Calculated properties

transition-state theory on rev-vdW-DF2//r2SCAN+rVV10 gives the reaction Zr(NMe2)4 → C8H23N4Zr* + H* (by C-H scission; Zr(NMe2)4 = tetrakis(dimethylamido)zirconium) at a full inhibitor layer of aniline (bound by aniline → C6H6N* + ½ H2; 2.7 per nm²), less one molecule per cell, on bare W(110) surface (A = 1.48 nm², P = 10 Pa) (remark: not checked against measurements; assumes that the H is carried off; its electronic state is in doubt; with estimated vibrations) a lg(r_net / s⁻¹) per site, competing pathways excluded, T = 150 °C of -3.1, a lg(r_net / s⁻¹) per site, competing pathways excluded, T = 250 °C of -3.9 and a lg(r_net / s⁻¹) per site, competing pathways excluded, T = 350 °C of -4.4. transition-state theory on r2SCAN+rVV10 gives the reaction C5H7O2* + H2O → Hacac + OH* at a full inhibitor layer of acetylacetone (enol) (bound by Hacac + OH* → C5H7O2* + H2O; 2.5 per nm²) on OH-terminated disordered RuO₂ layer on Ru(0001) at 3.8 OH/nm², modelling native ruthenium oxide (A = 1.57 nm², P = 10 Pa) (remark: this method missed its lab check on layers' densities and losses; a higher saddle may lie on the way; a structure isn't fully relaxed; an unconfirmed saddle; its electronic state is in doubt; one patch of a glass that a learned potential made; the loss may only thin the layer; the saddle covers only an earlier part of the step) a lg(r_net / s⁻¹) per site, competing pathways excluded, T = 150 °C of -1.6, a lg(r_net / s⁻¹) per site, competing pathways excluded, T = 250 °C of 1.2, a lg(r_net / s⁻¹) per site, competing pathways excluded, T = 350 °C of 1.7 and a lg(r_net / s⁻¹) per site, competing pathways excluded, T = 450 °C of 1.8. transition-state theory on rev-vdW-DF2//r2SCAN+rVV10 gives the reaction Mo(C6H6)(C6H6·H)* + H2 → MoH(C6H6)* + C6H6·H2 on methylated amorphous SiO2 (a model of SiOCH), with 2.8 Si-CH3 and 1.4 OH per nm², carrying the product of O-H* + Mo(C6H6)2 → O-Mo(C6H6)(C6H6·H)* (1.45 nm² cell, gas at 10 Pa) (remark: not checked against measurements; a lower path may exist; one patch of a glass that a learned potential made; the slab may have a lower form; with estimated vibrations) a lg(r_net / s⁻¹) per site, competing pathways excluded, T = 150 °C of -7.6, a lg(r_net / s⁻¹) per site, competing pathways excluded, T = 250 °C of -5.7, a lg(r_net / s⁻¹) per site, competing pathways excluded, T = 350 °C of -4.4 and a lg(r_net / s⁻¹) per site, competing pathways excluded, T = 450 °C of -3.4. transition-state theory on r2SCAN+rVV10 gives the reaction [C12H28NSi]* + HfCl4 → Cl* + [C12H28NSi]HfCl3* at a full inhibitor layer of (dimethylamino)dimethyl(octyl)silane (bound by SiMe2(nOct)(NMe2) → SiC12H28N* + ½ H2; 1.9 per nm²) on bare Ru(0001) surface (A = 1.57 nm², P = 10 Pa) (remark: not checked against measurements; an unconfirmed saddle; the product can fall back, so it assumes a further step that takes 1 s; with estimated vibrations) a lg(r_net / s⁻¹) per site, competing pathways excluded, T = 150 °C of -15.4, a lg(r_net / s⁻¹) per site, competing pathways excluded, T = 250 °C of -15.1 and a lg(r_net / s⁻¹) per site, competing pathways excluded, T = 350 °C of -14.9. transition-state theory on r2SCAN+rVV10 predicts that the reaction HfCl4 → HfCl3* + Cl* at a full inhibitor layer of octylphosphonic acid (bound by OctPO3H2 + OH* → PC8H17O3* + H* + H2O; 5.0 per nm²) on a-HfO₂ (6.7 OH/nm²) (A = 1.19 nm², P = 10 Pa) (remark: not checked against measurements; from a constrained structure, not a true saddle; one patch of a glass that a learned potential made; the final products' energy is unknown; the reference layer relaxed to a lower form; with estimated vibrations) has a lg(r_net / s⁻¹) per site, competing pathways excluded, T = 150 °C of -36.4, a lg(r_net / s⁻¹) per site, competing pathways excluded, T = 250 °C of -29.8 and a lg(r_net / s⁻¹) per site, competing pathways excluded, T = 350 °C of -25.2. transition-state theory on optB88-vdW//r2SCAN+rVV10 predicts that the reaction O-H* + Hf(MeCp)2Me(OMe) → O-Hf(MeCp)2Me* + MeOH (Hf(MeCp)2Me(OMe) = methoxo(methyl)bis(methylcyclopentadienyl)hafnium) on amorphous Si2N2O with 1.7 NH2, 3.4 OH and 3.4 NH per nm² (1.18 nm² cell, gas at 10 Pa) (remark: r2SCAN+rVV10 missed its lab check on sticking probabilities; its edge-sharing tetrahedra may be unusually reactive; one patch of a glass that a learned potential made; the slab has a lower form) has a lg(r_net / s⁻¹) per site, competing pathways excluded, T = 150 °C of 3.4, a lg(r_net / s⁻¹) per site, competing pathways excluded, T = 250 °C of 2.5, a lg(r_net / s⁻¹) per site, competing pathways excluded, T = 350 °C of 1.5 and a lg(r_net / s⁻¹) per site, competing pathways excluded, T = 450 °C of 0.8. transition-state theory on rev-vdW-DF2//r2SCAN+rVV10 gives the reaction O-H* + Ru(EtCp)2 → O-Ru(EtCp)* + EtCpH (Ru(EtCp)2 = bis(ethylcyclopentadienyl)ruthenium) at a full inhibitor layer of butanethiol (bound by BuSH + OH* → C4H9S* + H2O; 5.8 per nm²) on hydroxylated hexagonal La2O3(0001), with 10.0 OH per nm² (1.20 nm² cell, gas at 10 Pa) (remark: not checked against measurements; crowded by its periodic images; from a constrained structure, not a true saddle; the final products' energy is unknown; the slab has a lower form; the surface has many forms, and lower ones may exist; with estimated vibrations) a lg(r_net / s⁻¹) per site, competing pathways excluded, T = 150 °C of -147.2, a lg(r_net / s⁻¹) per site, competing pathways excluded, T = 250 °C of -119.4 and a lg(r_net / s⁻¹) per site, competing pathways excluded, T = 350 °C of -100.4. transition-state theory on optB88-vdW//r2SCAN+rVV10 gives the reaction Hf(NEtMe)4 → C12H31HfN4* + H* (by C-H scission; Hf(NEtMe)4 = tetrakis(ethylmethylamido)hafnium) on clean tungsten-terminated WC(0001) (A = 0.88 nm², P = 10 Pa) (remark: r2SCAN+rVV10 missed its lab check on sticking probabilities; a lower, reacted state exists; crowded by its periodic images) a lg(r_net / s⁻¹) per site, competing pathways excluded, T = 150 °C of 4.1, a lg(r_net / s⁻¹) per site, competing pathways excluded, T = 250 °C of 4.1, a lg(r_net / s⁻¹) per site, competing pathways excluded, T = 350 °C of 4.0 and a lg(r_net / s⁻¹) per site, competing pathways excluded, T = 450 °C of 4.0. transition-state theory on optB88-vdW//r2SCAN+rVV10 predicts that the reaction Si(OH)(OtBu)3 → Si(OtBu)3* + OH* (Si(OH)(OtBu)3 = tris(tert-butoxy)(hydroxy)silane) at a full inhibitor layer of (dimethylamino)trimethylsilane (bound by SiMe3(NMe2) → SiC5H14N* + ½ H2; 2.0 per nm²) on bare Mo(110) surface (A = 1.54 nm², P = 10 Pa) (remark: not checked against measurements; a product has no bond to the surface, and might desorb; from a constrained structure, not a true saddle; other bonds change too; the inhibitors move aside, over an unknown barrier; with estimated vibrations) has a lg(r_net / s⁻¹) per site, competing pathways excluded, T = 150 °C of -11.6, a lg(r_net / s⁻¹) per site, competing pathways excluded, T = 250 °C of -10.1 and a lg(r_net / s⁻¹) per site, competing pathways excluded, T = 350 °C of -9.1. transition-state theory on HSE06-D3(BJ)//r2SCAN+rVV10 gives the reaction Ru(PhEt)* + H2 → RuH(PhEt·H)* on amorphous MoO3 with 4.1 OH per nm² (a model of molybdenum's native oxide), carrying the product of Ru(PhEt)(Et-chd) → Ru(PhEt)* + Et-chd (A = 1.46 nm², P = 10 Pa) (remark: not checked against measurements; a lower path may exist; a structure isn't fully relaxed; an approximate top, which may be no true saddle; includes a rearrangement of the surface; its electronic state is in doubt; one patch of a glass that a learned potential made; the precursor's own reaction is doubtful; the product can fall back, so it assumes a further step that takes 1 s; with estimated vibrations) a lg(r_net / s⁻¹) per site, competing pathways excluded, T = 150 °C of -6.9, a lg(r_net / s⁻¹) per site, competing pathways excluded, T = 250 °C of -7.6, a lg(r_net / s⁻¹) per site, competing pathways excluded, T = 350 °C of -8.1 and a lg(r_net / s⁻¹) per site, competing pathways excluded, T = 450 °C of -8.4. transition-state theory on rev-vdW-DF2//r2SCAN+rVV10 predicts that the reaction O-H* + SiCl4 → O-SiCl3* + HCl on a-Al₂O₃ (7.2 OH/nm²) (A = 1.11 nm², P = 10 Pa) (remark: this method missed its lab check on sticking probabilities; a lower path may exist; an adduct forms first, over the path's highest saddle; includes a surface proton's move; one patch of a glass that a learned potential made; other bonds change too; the slab has a lower form) has a lg(r_net / s⁻¹) per site, competing pathways excluded, T = 150 °C of 2.8, a lg(r_net / s⁻¹) per site, competing pathways excluded, T = 250 °C of 2.2, a lg(r_net / s⁻¹) per site, competing pathways excluded, T = 350 °C of 1.8 and a lg(r_net / s⁻¹) per site, competing pathways excluded, T = 450 °C of 1.5. transition-state theory on rev-vdW-DF2//r2SCAN+rVV10 predicts that the reaction Mo(CO)6 → Mo(CO)5* + CO* at a full inhibitor layer of 1,2,4-triazole (bound by triazole → C2H2N3* + ½ H2; 5.6 per nm²) on pristine TiN(100) (A = 1.78 nm², P = 10 Pa) (remark: not checked against measurements; from a constrained structure, not a true saddle; its electronic state is in doubt; the final products' energy is unknown; with estimated vibrations) has a lg(r_net / s⁻¹) per site, competing pathways excluded, T = 150 °C of -51.6, a lg(r_net / s⁻¹) per site, competing pathways excluded, T = 250 °C of -42.2 and a lg(r_net / s⁻¹) per site, competing pathways excluded, T = 350 °C of -35.7. transition-state theory on optB88-vdW//r2SCAN+rVV10 predicts that the reaction [C4H9S]* + CoCp(CO)2 → [C4H9S]Co(C5H5)(CO)* + CO (CoCp(CO)2 = dicarbonyl(cyclopentadienyl)cobalt) at a full inhibitor layer of butanethiol (bound by BuSH → C4H9S* + ½ H2; 6.1 per nm²), less one molecule per cell, on bare Cu(111) (1.48 nm² cell, gas at 10 Pa) (remark: not checked against measurements; the top may be a constrained point on the way into the layer; with estimated vibrations) has a lg(r_net / s⁻¹) per site, competing pathways excluded, T = 150 °C of -19.7, a lg(r_net / s⁻¹) per site, competing pathways excluded, T = 250 °C of -16.0 and a lg(r_net / s⁻¹) per site, competing pathways excluded, T = 350 °C of -13.5. transition-state theory on optB88-vdW//r2SCAN+rVV10 gives the reaction Ru(cymene)(chd·H)* + H2 → RuH(cymene)* + chd·H2 on AlN(0001), with NH2 on three in four of the top Al atoms and NH3 on the rest, carrying the product of N-H* + Ru(cymene)(chd) → N-Ru(cymene)(chd·H)* (A = 1.00 nm², P = 10 Pa) (remark: not checked against measurements; a higher saddle may lie on the way; a lower path may exist; the polar slab has an unscreened field; the precursor's own reaction is doubtful; with estimated vibrations) a lg(r_net / s⁻¹) per site, competing pathways excluded, T = 150 °C of -8.6, a lg(r_net / s⁻¹) per site, competing pathways excluded, T = 250 °C of -6.0, a lg(r_net / s⁻¹) per site, competing pathways excluded, T = 350 °C of -4.2 and a lg(r_net / s⁻¹) per site, competing pathways excluded, T = 450 °C of -2.9. transition-state theory on rev-vdW-DF2//r2SCAN+rVV10 predicts that the reaction O-H* + Ru(tmm)(CO)3 → O-Ru(CO)3(tmm·H)* (Ru(tmm)(CO)3 = tricarbonyl(trimethylenemethane)ruthenium) at a full inhibitor layer of 3-hexyne (bound by hexyne + H* → C6H11*; 2.8 per nm²), less one molecule per cell, on OH-terminated wz-CoO(0001), 5.7 bridge-bonded OH per nm², a model for cobalt's native oxide (A = 1.40 nm², P = 10 Pa) (remark: not checked against measurements; the product can fall back, so it assumes a further step that takes 1 s; this method nearly closes the oxide's gap; with estimated vibrations) has a lg(r_net / s⁻¹) per site, competing pathways excluded, T = 150 °C of -18.1, a lg(r_net / s⁻¹) per site, competing pathways excluded, T = 250 °C of -17.2 and a lg(r_net / s⁻¹) per site, competing pathways excluded, T = 350 °C of -16.7. transition-state theory on r2SCAN+rVV10 predicts that the reaction [C2H3O2]* + HfCl4 → Cl* + [C2H3O2]HfCl3* at a full inhibitor layer of acetic acid (bound by AcOH → C2H3O2* + ½ H2; 5.2 per nm²) on pristine cubic TaN(100), distorted (A = 1.54 nm², P = 10 Pa) (remark: not checked against measurements; in the adsorbed product the ligand only bridges to the surface; its electronic state is in doubt; the ideal slab's distortion is peculiar to this cell; the product can fall back, so it assumes a further step that takes 1 s; with estimated vibrations) has a lg(r_net / s⁻¹) per site, competing pathways excluded, T = 150 °C of -8.1, a lg(r_net / s⁻¹) per site, competing pathways excluded, T = 250 °C of -6.8 and a lg(r_net / s⁻¹) per site, competing pathways excluded, T = 350 °C of -6.7.